Calculations on orthorhombic ordered In₀.₇₅Al₀.₂₅P₀.₅As₀.₅ [No. 38] (uniaxial [001] strain of +1.5%) with LDA yield a computed band gap E_g of 0.3 eV.
With r2SCAN, we obtain for orthorhombic Bi₂WO₆ [No. 41] (at 6 gigapascals) (remark: doubtful: two programs disagree under PBEsol) a computed band gap E_g of 2.1 eV.
With HSE06, we obtain for rhombohedral ordered Ga₂Se₀.₅Te₂.₅ [No. 166] (in the Sb₄SeTe₅ lattice) a computed band gap E_g of 0.0 eV.
With HISS, we obtain for thortveitite-type Ca₂As₂O₇ [No. 12] a computed band gap E_g of 6.8 eV.
Calculations on rhombohedral SnPbTe₂ [No. 166] with HSE06 yield a computed band gap E_g of 0.7 eV.
Calculations on monoclinic AlNH₂ [No. 8] (in the GaNH₂ lattice) with TASK yield a computed band gap E_g of 6.4 eV.
Calculations on trigonal ordered Rb₀.₅K₀.₅AgTe [No. 164] with optB88-vdW yield a computed band gap E_g of 0.6 eV.
As measured, SnS2 (P-3m1) has a band gap of 2.3 eV (hexagonal). Calculations on 2H-SnS₂ with LC-ωPBE yield a computed band gap E_g of 7.1 eV.
With r2SCAN, we obtain for Zn3SSeTe [Cm] a computed band gap E_g of 1.6 eV.
Calculations on cubic WN₂ [No. 227] ((001) biaxial strain, ε = +1.2%) with HSE06 yield a computed band gap E_g of 1.3 eV.
With MS-B86bl, we obtain for tetragonal BaPtGaSn₂ [No. 107] a computed band gap E_g of 0.0 eV.
With AM05, we obtain for WAl [P4/mmm] (on the lattice of TiAl) a computed band gap E_g of 0.0 eV.
With HSE06, we obtain for orthorhombic Ca₄OS₃ [No. 31] (sheared by +2.4% between the [100] and [010] axes) a computed band gap E_g of 3.9 eV.
With vdW-DF2, we obtain for orthorhombic ZrAu [No. 63] a computed band gap E_g of 0.0 eV.
Calculations on orthorhombic Si₇C [No. 25] (-2.4% [100] uniaxial strain, lateral dimensions fixed) with vdW-DF2 yield a computed band gap E_g of 0.0 eV.
With HSE06+D3(BJ), we obtain for monoclinic SnTe₂ [No. 14] a computed band gap E_g of 0.8 eV.